compound & symmetry & system & theory & remark & result \\
\hline
Sn2Ge5Se3Te4 & Cm, #8 & (100) in-plane biaxial strain of +1% & PBEsol & - & E_strain 1.595 meV/atom; avg. in-plane stress (+ = tension) 1.012 GPa \\
Ag3NbSeTe3 & R3m, #160 & - & MACE-MPA-0+D3(BJ) (machine-learned potential) & - & elastic stiffness coefficient c44 13.56 GPa; polycrystalline Poisson's ratio ν (Hill average) 0.301; longitudinal sound velocity vl (polycrystalline) 2.659 km s⁻¹; polycrystalline shear wave velocity 1.420 km s⁻¹; θD from elastic constants 151.2 K \\
bismuth oxyiodide (BiOI) & - & nanosheet & r2SCAN & - & valence band maximum below the vacuum level 6.60 eV \\
LuSiO & R-3m, #166 & - & r2SCAN & - & V/N 16.2 Å3/atom \\
In2GeS & Pmn21 & - & SG4 & doubtful: it includes the strain energy of another functional's geometry & energy relative to the I-42d ordering 33.20 meV/atom \\
Au2AlGaSSe3 & P1, #1 & - & r2SCAN & - & calculated band gap 1.81 eV \\
Nb12MoW3 & I4/mmm, #139 & (001) in-plane biaxial strain of +0.5% & r2SCAN & - & V/N 17.4 Å3/atom \\
TiCo & Pm-3m, #221 & uniaxial strain ∥ [111]: -3.6% & WC & - & V/N 12.6 Å3/atom \\
CrAu2Ni & I-4m2, #119 & - & r2SCAN & - & formation energy per atom 0.00 eV per atom \\
Ba2SrZr3O9 & Pm, #6 & lattice parameters set to Ba2SrTi3O9 values & HSE06 & - & calculated band gap 5.14 eV \\
Ca4HgTe4S & Immm, #71 & - & LDA & - & mh* (harmonic average over directions) 0.349 m_e \\
TaMo6 & Fmmm, #69 & - & PET-MAD-S 1.6 (machine-learned potential) & - & lowest zone-center optical phonon frequency (negative if imaginary) 58.90 1/cm \\
wolframite-type InVO4 & P2/c & +2% biaxial strain in the (100) plane & PBE0 & - & calculated Eg (direct) 3.626 eV \\
LiSr2AgP2 & Amm2, #38 & - & PET-OMat-S (machine-learned potential) & - & formation energy per atom -0.88 eV per atom \\
Mn2Ni3AlS8 & R-3m, #166 & - & r²SCAN+rVV10 & - & magnetic moment 0.46 μ_B/atom \\
Sb3Ga3N5As & P3m1, #156 & - & LDA & - & electronic density of states near the Fermi level (within about 0.4 eV) 0.237 states/eV per atom \\
In3GaP3As & Cm, #8 & - & PBEsol & - & V/N 24.6 Å3/atom \\
Ta6MoW4Cu & Imm2 & - & MACE-MPA-0 (machine-learned potential) & - & GH 90.77 GPa; VRH-averaged elastic modulus E 245.0 GPa; polycrystalline Poisson's ratio ν (Hill average) 0.349; longitudinal sound velocity vl (polycrystalline) 4.898 km s⁻¹; polycrystalline shear wave velocity 2.357 km s⁻¹; θD from elastic constants 308.2 K \\
CoNi4Al5 & P3m1, #156 & at a pressure of 2 GPa & r2SCAN & - & V/N 12.4 Å3/atom \\
MoRh & P4/mmm, #123 & (001) in-plane biaxial strain of -1.6% & OFR2 & - & V/N 14.1 Å3/atom \\
Sr2MnGe2OS6 & P-42_1m, #113 & ferromagnetic & r2SCAN & - & largest local magnetic moment (spin contribution) 4.338 μ_B \\
Ag7Al & I4/mmm, #139 & - & revTPSS & - & electronic density of states near the Fermi level (within about 0.2 eV) 0.283 states/eV per atom \\
pyrochlore bismuth stannate & - & - & PBEsol & - & V/N 13.6 Å3/atom \\
WMo2S2Te4 & P3m1, #156 & uniaxial strain ∥ [11-20]: -1% & HSE06+D3(BJ) & - & calculated band gap 0.00 eV \\
Cs2CoF5 & P4/mmm & - & PBEsol+DMFT & - & largest persistent d-electron local moment in the paramagnet 3.810 μ_B; largest equal-time local magnetic moment of any d shell 3.832 μ_B \\
CoRu2Sb & Fm-3m & +3% biaxial strain in the (111) plane, other dimensions held & v2-sregTM & - & magnetic moment 0.52 μ_B/atom \\
SrCu2PbSb2 & P-3m1, #164 & - & HSE06 & - & electronic density of states near the Fermi level (within about 0.2 eV) 0.079 states/eV per atom; GH 30.77 GPa; VRH-averaged elastic modulus E 77.31 GPa; elastic stiffness coefficient c11 112.2 GPa; elastic stiffness coefficient c12 41.13 GPa; elastic stiffness coefficient c13 32.00 GPa \\
CsCl-type CuZr & - & - & EAM (force field) & - & V/N 16.7 Å3/atom \\
TaCoNiAl5 & Pmm2, #25 & - & MACE-MPA-0 (machine-learned potential) & - & lowest zone-center optical phonon frequency (negative if imaginary) 106.3 1/cm \\
Li4FeAs2 & Immm, #71 & - & PBEsol & - & VRH-averaged elastic modulus E 14.36 GPa; polycrystalline Poisson's ratio ν (Hill average) 0.325; longitudinal sound velocity vl (polycrystalline) 2.906 km s⁻¹; polycrystalline shear wave velocity 1.478 km s⁻¹; θD from elastic constants 175.1 K \\
Ni5IrGe3 & Amm2, #38 & - & PBEsol+DMFT & - & largest persistent d-electron local moment in the paramagnet 0.054 μ_B; largest equal-time local magnetic moment of any d shell 0.977 μ_B; quasiparticle mass enhancement 1.264 \\
CdGaAsSe & R3m, #160 & - & r2SCAN & - & elastic stiffness coefficient c13 36.42 GPa; elastic stiffness coefficient c33 125.9 GPa; elastic stiffness coefficient c44 24.03 GPa; polycrystalline Poisson's ratio ν (Hill average) 0.296; longitudinal sound velocity vl (polycrystalline) 4.244 km s⁻¹; polycrystalline shear wave velocity 2.284 km s⁻¹ \\